TiSrO₃ (space group No. 160), on the lattice of BaTiO3 | r2SCAN | directional harmonic mean hole mass ⟨1/mh*⟩⁻¹: 1.357 m_e
B₃N₂P (space group No. 44) | mBJ (remark: doubtful) | directional harmonic mean hole mass ⟨1/mh*⟩⁻¹: 0.425 m_e
Pb₃S₂Te (space group No. 139) | r2SCAN+rVV10 | directional harmonic mean hole mass ⟨1/mh*⟩⁻¹: 0.153 m_e
cubic perovskite TiBaO₃, -1.2% biaxial strain in the (001) plane | PBE (remark: doubtful) | directional harmonic mean hole mass ⟨1/mh*⟩⁻¹: 1.176 m_e
Zr3SiO8 (space group P-43m), +3.6% uniaxial strain along [110], other dimensions held | GLLB-SC (remark: doubtful) | directional harmonic mean hole mass ⟨1/mh*⟩⁻¹: 4.477 m_e
Sn₂CaBaO₆ (space group No. 123) | PBE (remark: doubtful) | directional harmonic mean hole mass ⟨1/mh*⟩⁻¹: 1.107 m_e
Zn₂CdMgO₄ (space group No. 6) | PBEsol | directional harmonic mean hole mass ⟨1/mh*⟩⁻¹: 0.512 m_e | Hill shear modulus: 32.63 GPa | E_VRH: 90.10 GPa | ν (Hill average): 0.381 | longitudinal sound speed in the polycrystalline material: 5.628 km s⁻¹
V₃MnLi₂O₈ (space group No. 160), at 2 GPa | PW91 | directional harmonic mean hole mass ⟨1/mh*⟩⁻¹: 2.304 m_e | maximum local spin moment: 4.236 Bohr magnetons
MgCdHgSe3 (space group P3m1) | PBE | directional harmonic mean hole mass ⟨1/mh*⟩⁻¹: 0.113 m_e
AlPO4 (space group Pnma) | rSCAN | directional harmonic mean hole mass ⟨1/mh*⟩⁻¹: 1.824 m_e
Zn7S6Se (space group Imm2), -1% biaxial strain in the (001) plane | r2SCAN | directional harmonic mean hole mass ⟨1/mh*⟩⁻¹: 0.450 m_e | energy relative to the unstrained structure: 1.254 meV/atom | mean in-plane stress (negative in compression): -0.933 GPa
InGaAs2 (space group Pmn21), on the lattice of InGaP2 | r2SCAN | directional harmonic mean hole mass ⟨1/mh*⟩⁻¹: 0.144 m_e
SiS2-type BeCl₂ | LDA | directional harmonic mean hole mass ⟨1/mh*⟩⁻¹: 2.556 m_e
ZnMg₃O₄ (space group No. 47) | PBE+D3(BJ) | directional harmonic mean hole mass ⟨1/mh*⟩⁻¹: 1.443 m_e
GeSSe (space group No. 9) | r2SCAN (remark: doubtful) | directional harmonic mean hole mass ⟨1/mh*⟩⁻¹: 0.997 m_e
TiSiN₂O (space group No. 9), at 8 GPa | r2SCAN (remark: doubtful) | directional harmonic mean hole mass ⟨1/mh*⟩⁻¹: 3.347 m_e
ZnMgO₂ (space group No. 164) | r2SCAN | directional harmonic mean hole mass ⟨1/mh*⟩⁻¹: 1.310 m_e
Li2TaNbO6 (space group R-3), +2% uniaxial strain along [1-100] | PBEsol (remark: doubtful) | directional harmonic mean hole mass ⟨1/mh*⟩⁻¹: 1.855 m_e
GeO (space group No. 129) | r2SCAN+rVV10 | directional harmonic mean hole mass ⟨1/mh*⟩⁻¹: 1.349 m_e
MoSeTe, 2D sheet | WC | directional harmonic mean hole mass ⟨1/mh*⟩⁻¹: 0.701 m_e
Al₂GaP₂Sb (space group No. 44) | PBE+D3(BJ) | directional harmonic mean hole mass ⟨1/mh*⟩⁻¹: 0.238 m_e
CsRbPtCl6 (space group F-43m), at 4 GPa | PBE | directional harmonic mean hole mass ⟨1/mh*⟩⁻¹: 2.702 m_e
InGaN2 (space group Cm), -3% uniaxial strain along [001] | PBEsol | directional harmonic mean hole mass ⟨1/mh*⟩⁻¹: 0.182 m_e | energy relative to the unstrained structure: 7.731 meV/atom | uniaxial stress (tension positive): -5.975 GPa
MoSeS (space group No. 164), -1.6% biaxial strain in the (0001) plane | rev-vdW-DF2 (remark: doubtful) | directional harmonic mean hole mass ⟨1/mh*⟩⁻¹: 1.153 m_e
ScPO₄ (space group No. 82), +0.8% biaxial strain in the (001) plane | r2SCAN (remark: doubtful) | directional harmonic mean hole mass ⟨1/mh*⟩⁻¹: 2.101 m_e
zinc-blende AlP (space group No. 216), on the lattice of GaP | PBE+SOC | directional harmonic mean hole mass ⟨1/mh*⟩⁻¹: 0.347 m_e
AlIn₂BN₄ (space group No. 8), on the lattice of Ga2AlBN4 | AM05 | directional harmonic mean hole mass ⟨1/mh*⟩⁻¹: 1.138 m_e
Ga₅In₂P₇ (space group No. 160) | PBEsol | directional harmonic mean hole mass ⟨1/mh*⟩⁻¹: 0.235 m_e
KF (space group Fm-3m), at 7.5 GPa | r2SCAN (remark: doubtful) | directional harmonic mean hole mass ⟨1/mh*⟩⁻¹: 2.408 m_e
Zn₂MgO₃ (space group No. 12), +1.5% biaxial strain in the (001) plane | PBEsol (remark: doubtful) | directional harmonic mean hole mass ⟨1/mh*⟩⁻¹: 1.700 m_e
SnHfO₄ (space group No. 65), +1.6% biaxial strain in the (100) plane, other dimensions held | LDA | directional harmonic mean hole mass ⟨1/mh*⟩⁻¹: 1.676 m_e | energy relative to the unstrained structure: 10.73 meV/atom | mean in-plane stress (negative in compression): 8.906 GPa
CaMg2N2 (space group P-3m1) | r2SCAN | directional harmonic mean hole mass ⟨1/mh*⟩⁻¹: 0.585 m_e | Hill shear modulus: 83.66 GPa | E_VRH: 201.0 GPa | c11: 232.1 GPa | c12: 64.83 GPa